crystal & system & theory & remark & isotropic ¹¹B hyperfine coupling a [MHz] & axial ¹¹B hyperfine coupling b (A∥ = a + 2b) [MHz] \\
\hline
hexagonal BN & Al$_\text{B}$-V$_\text{N}$, at the measured lattice, charge 0, spin 1/2, about C2 symmetry, nucleus: B with 2 N at 1.43 Å, with the most spin, mean of 2 alike & HSE06 & in a test radical the isotropic part was over 25% off the all-electron value & 251 & 21.0 \\